Simulation summary

According to ωB97X-D3(BJ), the TS of the ligand exchange BBr3(g) + AlCl3(g) → BBr2Cl(g) + AlBrCl2(g) (singlet path, step 2 of 2) has an Al-Br internuclear distance for the bond formed in going from reactants to products of 2.29 Å and a MBO(Al–Br) for the bond formed during the reaction of 0.99.